rhombohedral Cu2 Ni4 Sb3 Sn3 (space group R32, no. 155) / PET-OMat-S (machine-learned potential) / volume 18 Å^3/atom
rhombohedral S8 Ti1 Zr3 (space group R-3m, no. 166), under 8 GPa / r²SCAN+rVV10 / volume 20 Å^3/atom
cubic Hf1 Mg1 Pd2 (space group Fm-3m, no. 225), under biaxial strain of +3% in the (111) plane / HSE12+SOC / volume 18 Å^3/atom
Sc3GaO (space group P63/mmc) / SOGGA / volume 16 Å^3/atom